Calculated properties

Bi3SbS6 [P21/m] / r²SCAN+rVV10 / bulk modulus K: 34 GPa
Na4LiF5 [Immm] / DFT-r2SCAN / bulk modulus K: 57 GPa
C5A3 (pentacalcium trialuminate) / DFT-r2SCAN / bulk modulus K: 112 GPa
Cu3Nb2O8 [P-1, triclinic] / r²SCAN+U / bulk modulus K: 121 GPa
NaAgGa2O4 [P-3m1, trigonal] / DFT-r2SCAN / bulk modulus K: 146 GPa
ZnInGaS4 [I-4, tetragonal] / DFT-r2SCAN / bulk modulus K: 44 GPa
Rb2B2Se7 [C2/c] / DFT-r2SCAN / bulk modulus K: 15 GPa
BaDy2NiO5 [Immm, orthorhombic] / r²SCAN+U / bulk modulus K: 148 GPa
Sc2Fe3Si [P6_3/mmc, hexagonal] / DFT-r2SCAN / bulk modulus K: 126 GPa
Sr2TeF2 [I4/mmm, tetragonal] / DFT-r2SCAN / bulk modulus K: 51 GPa
LiAgF4 [C2/c, monoclinic] / DFT-r2SCAN / bulk modulus K: 41 GPa
Tm6IO12 [R-3, rhombohedral] / DFT-r2SCAN / bulk modulus K: 161 GPa